crystal  system  method  remark  l = 0 component of the spin population in the atom's PAW augmentation sphere [electrons]  p-projected spin density integrated over the atomic PAW sphere [electrons]  d spin density integrated over the atom's PAW sphere [electrons]
underdense amorphous InGaZnO₄ of density 5.24 g/cm³  In atom (neighbours O at 2.02, 2.11, 2.14, 2.24 and 2.26 Å; nearest metal Zn at 3.11 Å; 3.12 Å from the defect) at an O vacancy holding two H (charge +1; as two H on metals; the missing O was bonded to 2 Ga and 2 Zn; nearest metals Ga at 1.8 Å, Zn at 2.1 Å, Ga at 2.7 Å, Zn at 3.0 Å and Zn at 3.6 Å)  DFT (r2SCAN)  a learned potential made the glass; the structure isn't a minimum in HSE06; this form is never the stable one in HSE06  -0.001  -0.002  0.000